non-crystalline InGaZnO4 formed by cooling at 3 kelvin per picosecond, O atom (bonded to 3 In; 3.25 Å from the defect) at interstitial H (charge +1; as a hydroxyl; nearest metals Zn at 2.4 Å, Zn at 2.4 Å, In at 2.6 Å, Zn at 2.7 Å and In at 2.9 Å) by DFT-r2SCAN (remark: such values missed their lab check; a learned potential made the glass) => ¹⁷O quadrupolar coupling constant C_Q 4.69 MHz, electric field gradient asymmetry parameter 0.83